DFT results

Task: estimate the HSE result for a neutral vacant Sn site (site 2 of 3) in Sn$_3$GeO$_5$ (P2$_1$, No. 4) (36-atom supercell, elemental reference states).
Answer: E$_{form}$ 1.7 eV

Task: estimate the DFT-LDA result for a Ge-on-O substitution (site 4 of 5) in InVO$_4$-I (sublattice concentration 1/16).
Answer: total magnetization of the cell 2 Bohr magnetons

Q: What does optB88-vdW give for an Au-on-Sn substitution in cassiterite (SnO$_2$) (Au doping level: 12.5%) (remark: doubtful)?
A: The total magnetization of the cell is 0.469 Bohr magnetons and the largest atomic spin magnetic moment is 0.170 Bohr magnetons.

Task: estimate the r2SCAN+rVV10 result for the (11$\bar{2}$0) surface plane of IrCo$_4$Ag$_3$ (P3m1, No. 156) (4.0 Å thick) (remark: doubtful: it includes the strain energy of another functional's geometry).
Answer: surface energy 2.0 J m-2

Q: What does PET-OMat-S (machine-learned potential) give for Ti$_4$Ru$_5$Ga (P4/mmm, No. 123) (remark: without LO-TO splitting)?
A: The ω$_{max}$(Γ) is 362 cm-1.

Q: What does HISS give for the (001) surface of Ta6RhPt5 (Immm) (5.9 Å film)?
A: The calculated E$_{gap}$ is 0.0 eV.

Q: What does r2SCAN+SOC give for the (110) surface plane of AuCu (Pm$\bar{3}$m, No. 221) (6.5 Å thick) (remark: doubtful)?
A: The N(E) within ~0.2 eV of E$_F$ is 0.290 states/eV per atom.

Q: What does DFT-LDA give for the (11$\bar{2}$0) surface plane of ordered In$_{0.25}$Al$_{0.75}$As (P3m1, No. 156) (10.2 Å thick) (remark: doubtful: it includes the strain energy of another functional's geometry)?
A: The surface energy is 0.8 J m-2.

Q: What does GAM give for an Ag-on-Ta substitution in TaCr$_2$ (Fd$\bar{3}$m, No. 227) (sublattice concentration 1/8)?
A: The energy of substitution is 2.9 eV.

Q: What does HSE give for the (101) surface plane of VSn$_2$ (I4/mcm, No. 140) (10.3 Å thick) (remark: doubtful: it includes the strain energy of another functional's geometry)?
A: The surface energy is 1.0 J m-2.

Q: What does r²SCAN give for Ca$_5$Pd$_2$ (C2/c, No. 15)?
A: The min. internuclear distance is 2.910 Å.

Q: What does WC give for the (010) surface plane of Ge$_3$Se$_2$Te (P2$_1$/m, No. 11) (10.1 Å thick)?
A: The ionization potential (IP) is 4.7 eV.

Task: estimate the r2SCAN+D3(BJ) result for an As-on-S substitution in InHS (P$\bar{1}$, No. 2) (sublattice concentration 1/8).
Answer: total magnetization of the cell 1 Bohr magnetons and largest atomic spin magnetic moment 0.311 Bohr magnetons

Task: estimate the HSE06+D3(BJ) result for a sheet of Hf2Ti2Se7Te (Pm) (1 layer) (remark: doubtful: it includes the strain energy of another functional's geometry).
Answer: ΔE$_f$ -1.1 eV atom⁻¹

Q: What does PBEsol+D3(BJ) give for a N-on-O substitution in H$_3$OBr (R3m, No. 160) (sublattice concentration 1/9) (remark: doubtful: differences from other cells or methods may come from unequal k-meshes, smearings or other settings)?
A: The largest atomic spin magnetic moment is 0.243 Bohr magnetons.

Task: estimate the HSE result for the (001) surface plane of NiAu$_6$Cu$_5$ (Immm, No. 71) (6.0 Å thick) (remark: doubtful: it includes the strain energy of another functional's geometry).
Answer: surface energy 1.2 J m-2